We ran collision-limit rate theory on PW6B95-D3(BJ)//ωB97X-D3(BJ) on the gas-phase protolysis Cu(hfac)(vtms) + H2O2 → Cu(vtms)(OOH) + Hhfac (Hhfac: hexafluoroacetylacetone (enol), hfac: hexafluoroacetylacetonate, vtms: vinyltrimethylsilane, SiC5H12) (remark: the same calculation in ωB97M-V missed its lab check on rates; no saddle was found, and the real rate may be far lower) and found that its upper bound on log10(k_∞/cm³ molecule⁻¹ s⁻¹) at 100 °C is -24.8, its upper bound on log10(k_∞/cm³ molecule⁻¹ s⁻¹) at 200 °C is -21.1, its upper bound on log10(k_∞/cm³ molecule⁻¹ s⁻¹) at 300 °C is -18.7 and its upper bound on log10(k_∞/cm³ molecule⁻¹ s⁻¹) at 400 °C is -17.0. When the surface step CHCHCHCCHCH* + O* → CHCHCCHCHC* + OH* on the (100) face of rhodium is calculated with harmonic transition-state theory on r²SCAN+rVV10//rev-vdW-DF2 (remark: the same calculation in rev-vdW-DF2 missed its lab check on barriers), the lg(k_f/s⁻¹) at 200 °C, site-normalised, unit coverages is 5.7, the lg(k_f/s⁻¹) at 300 °C, site-normalised, unit coverages is 6.9, the lg(k_f/s⁻¹) at 400 °C, site-normalised, unit coverages is 7.7 and the log10 of the backward rate constant in site⁻¹ s⁻¹ at 300 °C and unit coverages is 5.3. When the reaction Si-C + HCl → Si-Cl + H-C of one molecule with one Si-C bond in amorphous silicon oxycarbide with 9% C and no H (modelled as Si42C10O64) (at one 1.89 Å bond picked as typical, with the attacked Si bonded to 2 O and 2 C, and the leaving C to 4 Si at angles of 84°, 103° and 112° to the bond) is calculated with r²SCAN on r²SCAN+rVV10 geometries (remark: the same calculation in r2SCAN+rVV10 missed its lab check on reaction energies; the glass is a bond-switching model; other bonds change too), the reaction energy ΔE referenced to the isolated molecule and the bare glass, negative if favorable is 2.22 eV. We ran r2SCAN on an O vacancy in amorphous In-Al oxide (In:Al = 2:1) (remark: a learned potential made the glass; not checked against measurements) and found that its σ(E_m,min) over sites, single vacancy hop, q = +2 is 0.27 eV. When the reaction Ti(N(CH3)2)2Cl2* → Ti(N(CH3)2)2Cl* + Cl* on Al-terminated Al3Ti(110) precovered with 5.0 C2H5 per nm² (1.4 nm² cell) is calculated with rev-vdW-DF2 (remark: this method missed its lab check on clean surfaces' barriers; only an estimate, as no saddle converged; it binds differently on the clean surface), the E_TS(covered) − E_TS(clean), both relative to the gas phase is 2.07 eV. We ran r²SCAN on r²SCAN+rVV10 geometries on an unsupported (011) nanosheet comprising 6 cationic layers of orthorhombic Pca21-Hf0.5Zr0.5O2 (polarization along the c axis, alternating Hf/Zr layers, per 37 Å² surface cell: 3 adsorbed H2O per side, 1 H⁺ moved from the positive to the negative side) (remark: not checked against measurements; the bare film is only metastable) and found that its E_ads(H2O) per cell vs. the bare slab (negative = favourable) is -9.449 eV. When the etch step HF(g) → F (on 1 Zn) + H (on 1 S), with the surface's Zn-S parted (HF splitting its H-F bond, starting over Zn and S) on bare zinc-blende ZnS(110) (in-plane supercell area: 1.22 nm2) is calculated with r²SCAN+rVV10, the F-H separation at the saddle point (bond broken in the reaction) is 1.35 Å and the lower bound for the TS imaginary mode (magnitude) is 117 cm⁻¹. When a lone Ni adatom on stepped Os(0001) at the B step (triangular microfacet) is calculated with RPBE (remark: the same calculation in r2SCAN+rVV10 missed its lab check on metal adatoms), the E_ad at the lower side of the step edge (isolated-atom reference, negative = stable) is -4.245 eV.